Computed values

[PBEsol] rubidium rhodium oxide (RbRh3O6) (#12), with the lattice vectors of RbCo3O6: net spin moment = 0.16 μB/atom
[SOGGA] NpSeO5, 2D form: net spin moment = 0.14 μB/atom
[N12] MoPO5 (#15), under 4 GPa pressure: net spin moment = 0.14 μB/atom
[vdW-DF-cx] intermetallic BaMn2Pb2 (#139), with the lattice vectors of BaMn2Sn2: net spin moment = 0.00 μB/atom
[PBEsol] lanthanum cerium copper silicide (LaCeCu2Si2) (#187): net spin moment = 0.11 μB/atom
[HSE06] MnCu5Sb (P4/mmm): net spin moment = 0.66 μB/atom
[HSEsol] hafnium tin vanadium telluride (Hf2SnV2Te10) (#164): net spin moment = 0.23 μB/atom
[PBEsol] lutetium cobalt copper oxide (Lu2CoCuO6) (#148): net spin moment = 0.20 μB/atom
[PBEsol] intermetallic MnCdNi2 (#139): net spin moment = 0.00 μB/atom
[vdW-DF2] Ta7Co (I4/mmm): net spin moment = 0.05 μB/atom
[r²SCAN] Ba3NiO4 (R-3c), -1% uniaxial strain along [0001]: net spin moment = 0.25 μB/atom
[rVV10] VWS3Se (P3m1): net spin moment = 0.14 μB/atom
[rMS-RPBEl] IrCo3 (Pm-3m): net spin moment = 1.55 μB/atom
[PBEsol] hafnium iron lead oxide (HfFePb2O6) (#225): net spin moment = 0.20 μB/atom
[PBEsol] intermetallic Co3PdNi4 (#8): net spin moment = 1.01 μB/atom
[PBEsol+SOC] titanium chromium selenide (Ti3CrSe8) (#164): net spin moment = 0.22 μB/atom